* Na2(H2SeO3)(SeO4)·H2O (Cmc21): r²SCAN powder SHG coefficient 0.86 pm/V, d_max for E(2ω) ∥ E(ω) 0.99 pm/V, Miller coefficient 0.223 pm/V
* AsO10V3 (P-4m2, No. 115): r²SCAN powder SHG coefficient 2.89 pm/V, d_max for E(2ω) ∥ E(ω) 3.95 pm/V, Miller coefficient 0.048 pm/V
* Au2BaGeS2Se2 (C2, No. 5): r²SCAN powder SHG coefficient 17.4 pm/V, d_max for E(2ω) ∥ E(ω) 28.1 pm/V, Miller coefficient 0.089 pm/V
* P2S7Zn2 (C2, No. 5): r²SCAN powder SHG coefficient 16.1 pm/V, d_max for E(2ω) ∥ E(ω) 24.4 pm/V, Miller coefficient 0.201 pm/V
* Ag2BeS4Sn (I-42m, No. 121): r²SCAN powder SHG coefficient 9.63 pm/V, d_max for E(2ω) ∥ E(ω) 13.2 pm/V, Miller coefficient 0.053 pm/V
* Ag2GeS4Zn (Pmn2_1, No. 31): r²SCAN powder SHG coefficient 12.7 pm/V, d_max for E(2ω) ∥ E(ω) 28.6 pm/V, Miller coefficient 0.084 pm/V
* F4Ge2O (Cc, No. 9): r²SCAN powder SHG coefficient 0.78 pm/V, d_max for E(2ω) ∥ E(ω) 1.40 pm/V, Miller coefficient 0.286 pm/V
* Ag2BeGeS4 (I-4, No. 82): r²SCAN powder SHG coefficient 23.9 pm/V, d_max for E(2ω) ∥ E(ω) 32.7 pm/V, Miller coefficient 0.147 pm/V
* As4Ga4SZn (R3m, No. 160): r²SCAN powder SHG coefficient 66.5 pm/V, d_max for E(2ω) ∥ E(ω) 91.0 pm/V, Miller coefficient 0.089 pm/V
* CdMg2S3 (Fdd2, No. 43): r²SCAN powder SHG coefficient 3.97 pm/V, d_max for E(2ω) ∥ E(ω) 5.44 pm/V, Miller coefficient 0.116 pm/V
* HgP2 (R3m): r²SCAN powder SHG coefficient 239 pm/V, d_max for E(2ω) ∥ E(ω) 364 pm/V, Miller coefficient 0.061 pm/V
* O7PSr2V (Cm, No. 8): r²SCAN powder SHG coefficient 4.26 pm/V, d_max for E(2ω) ∥ E(ω) 10.1 pm/V, Miller coefficient 0.585 pm/V
* potassium triselenide (Cmc2_1, No. 36): r²SCAN powder SHG coefficient 227 pm/V, d_max for E(2ω) ∥ E(ω) 380 pm/V, Miller coefficient 2.102 pm/V
* BaMgP2Sr (Cmc2_1, No. 36): r²SCAN powder SHG coefficient 9.75 pm/V, d_max for E(2ω) ∥ E(ω) 14.0 pm/V, Miller coefficient 0.038 pm/V
* Ca2Ga2GeO7 (P2_1, No. 4): r²SCAN powder SHG coefficient 0.36 pm/V, d_max for E(2ω) ∥ E(ω) 0.50 pm/V, Miller coefficient 0.036 pm/V
* ordered Cd0.2Zn0.8Te (P3m1, No. 156): r²SCAN powder SHG coefficient 30.1 pm/V, d_max for E(2ω) ∥ E(ω) 66.6 pm/V, Miller coefficient 0.104 pm/V